First-principles data

Within PET-OMat-S (machine-learned potential), Ir4Ga3Ge in #123 is found to have a B_0 of 206 GPa.
In4As2NP in #8 (under uniaxial strain of +3% in the [001] direction) was studied in MACE-MPA-0 (machine-learned potential), where its volume equals 24.9 Å³/atom.
Within r2SCAN, Ga2Al5N7 in #160 (remark: doubtful) is found to have a CBM effective mass of 0.30 m₀.
AuAlSeS in #3 was studied in rev-vdW-DF2, where its theoretical electronic band gap equals 0.68 eV.
V3Mo3Sn2 in #155 was studied in AM05, where its ΔH_f equals -0.11 eV atom⁻¹.
Within r2SCAN, Au2SnCuIn2 in #115 is found to have a volume of 22.1 Å³/atom.
Within MACE-MPA-0 (machine-learned potential), CsMg4PAs2 in #123 is found to have a ΔH_f of -0.63 eV atom⁻¹.
Within SCAN, BeTa in #63 is found to have an electronic density of states near the Fermi level (within about 0.2 eV) of 0.650 states/eV per atom and a mean Fermi velocity ⟨v_F⟩ of 4.604 10⁵ m/s.
Within LDA, Ba4SSe3 in #123 is found to have a B_0 of 45 GPa.
Within r2SCAN, Rb2TeCl4I2 in #87 is found to have a volume of 36.5 Å³/atom.
Within PBEsol, Mg5ZnO6 in P4/mmm (at 4.5 GPa) is found to have a theoretical electronic band gap of 2.89 eV.
Within PET-OMat-S (machine-learned potential), Al4PAs3 in #156 is found to have a B_0 of 68 GPa.
NaGaSe2O8 in #12 was studied in PBEsol, where its CBM effective mass equals 0.51 m₀.
KAg2PTe4 in #121 was studied in r2SCAN (remark: doubtful: the gap is so narrow that the bands may be inverted), where its CBM effective mass equals 0.59 m₀.
Within HSE06, α-PbO2-type GeO2 in Pbcn (+5.4% shear strain between [001] and [010]) is found to have a frequency of the lowest Γ-point optical mode (negative values denote imaginary frequencies) of 182.4 1/cm.
Within r2SCAN, ScLi2Sb in #123 is found to have a (ρλ)_ab of 24.78 10⁻¹⁶ Ω m² and a c-axis resistivity scaling figure of merit (ρ_0λ) of 62.24 10⁻¹⁶ Ω m².
Ag2PtCuAl2 in #5 was studied in r2SCAN, where its ΔH_f equals -0.31 eV atom⁻¹.
Tl2HfBr2I4 in #12 was studied in GW (G0W0@r²SCAN), where its theoretical lowest direct bandgap equals 3.789 eV.
Within r2SCAN, ZnInGe in #129 (remark: without LO-TO splitting) is found to have a highest-frequency Γ mode without LO–TO splitting of 162 1/cm.
dizirconium carbide in #166 was studied in PBEsol (remark: without LO-TO splitting), where its highest-frequency Γ mode without LO–TO splitting equals 575 1/cm.
Within PBEsol, TiZrSnC in #186 is found to have an electronic density of states near the Fermi level (within about 0.2 eV) of 0.440 states/eV per atom, a G_VRH of 94.16 GPa, an isotropic Young's modulus in the Voigt–Reuss–Hill (VRH) scheme of 231.4 GPa, an elastic constant C11 of 258.4 GPa, an elastic constant C12 of 70.04 GPa and an elastic constant C13 of 90.17 GPa.
GeSiC in #44 (under uniaxial strain of +3% in the [100] direction) was studied in r²SCAN+rVV10, where its volume equals 14.4 Å³/atom.
RuCu in #141 was studied in r2SCAN, where its volume equals 12.6 Å³/atom.
Ca2RhNiGe2 in P-4m2 was studied in HISS, where its volume equals 19.8 Å³/atom.